Simulation summary

## 1T-SiTe2 [P-3m1], +3% uniaxial strain along [11-20], other dimensions held
BEEF-vdW results
DOS within ~0.2 eV of EF: 0.482 states/eV per atom
mean carrier speed at the Fermi energy: 4.630 10⁵ m/s
E_strained − E_unstrained: 5.279 meV/atom
tension-positive uniaxial stress: 1.868 GPa

## Pt₃SSe₃Te₂ [Cm], biaxial ε∥ = -1%, (001) plane
DFT-HSE06 results
DOS within ~0.2 eV of EF: 0.184 states/eV per atom

## LaZnGe [P6₃/mmc]
DFT-PBEsol results
DOS within ~0.2 eV of EF: 0.739 states/eV per atom
GH: 57.46 GPa
aggregate Young's modulus Y (VRH): 139.0 GPa
single-crystal elastic constant C11: 173.4 GPa
single-crystal elastic constant C12: 45.36 GPa
single-crystal elastic constant C13: 44.86 GPa

## Ni₆AlTe₂ [I4mm], uniaxial strain ε = +1.5% along [001]
DFT-PBEsol results
DOS within ~0.2 eV of EF: 0.620 states/eV per atom
E_strained − E_unstrained: 0.687 meV/atom
tension-positive uniaxial stress: 1.161 GPa

## ScTiMn₄ [P4/mmm]
PBEsol+SOC results
DOS within ~0.2 eV of EF: 1.028 states/eV per atom
maximum local spin moment: 1.023 Bohr magnetons
maximum on-site orbital magnetic moment (absolute value): 0.006 Bohr magnetons

## δ-Pd2Al3 [P-3m1], +2% uniaxial strain along [1-100], other dimensions held
DFT-PBEsol results
DOS within ~0.2 eV of EF: 0.236 states/eV per atom
E_strained − E_unstrained: 4.255 meV/atom
tension-positive uniaxial stress: 4.260 GPa

## Sc₂TlSe [R3m]
DFT-PBEsol results
DOS within ~0.2 eV of EF: 0.643 states/eV per atom
mean carrier speed at the Fermi energy: 3.494 10⁵ m/s

## Lu₂RhCuGe₄ [Amm2], uniaxial strain ε = -2% along [010]
DFT-r2SCAN results
DOS within ~0.2 eV of EF: 0.266 states/eV per atom
E_strained − E_unstrained: 2.125 meV/atom
tension-positive uniaxial stress: -1.566 GPa

## Co₄Ni [Immm]
vdW-DF-cx results
DOS within ~0.2 eV of EF: 1.102 states/eV per atom
spin polarisation in the vicinity of the Fermi level: -71.20 %
maximum local spin moment: 1.586 Bohr magnetons

## CeCoSi [P4/nmm]
DFT-r2SCAN results
DOS within ~0.2 eV of EF: 1.011 states/eV per atom
spin polarisation in the vicinity of the Fermi level: 80.27 %
maximum local spin moment: 0.676 Bohr magnetons

## Hf₂BiN [R3m]
LAK results
DOS within ~0.2 eV of EF: 0.440 states/eV per atom
mean carrier speed at the Fermi energy: 5.578 10⁵ m/s

## Mn₈N [Fm-3m]
DFT-r2SCAN results
remark: doubtful
DOS within ~0.2 eV of EF: 0.745 states/eV per atom
spin polarisation in the vicinity of the Fermi level: -36.52 %
single-crystal elastic constant C11: -79.45 GPa
single-crystal elastic constant C12: 155.2 GPa
single-crystal elastic constant C44: 89.78 GPa
maximum local spin moment: 4.269 Bohr magnetons

## Co₃AuAl₄ [P3m1]
rVV10 results
DOS within ~0.2 eV of EF: 0.822 states/eV per atom
spin polarisation in the vicinity of the Fermi level: -36.28 %
GH: 36.68 GPa
aggregate Young's modulus Y (VRH): 99.92 GPa
single-crystal elastic constant C11: 170.8 GPa
single-crystal elastic constant C12: 112.7 GPa

## FeIrNi₆ [P4/mmm]
DFT-r2SCAN results
DOS within ~0.2 eV of EF: 1.055 states/eV per atom
spin polarisation in the vicinity of the Fermi level: -68.70 %
maximum local spin moment: 3.242 Bohr magnetons

## IrGa₂Al₆ [P-62m]
DFT (LDA) results
DOS within ~0.2 eV of EF: 0.297 states/eV per atom

## Ti₄MoAl₃ [P4/mmm]
DFT-PBEsol results
DOS within ~0.2 eV of EF: 0.793 states/eV per atom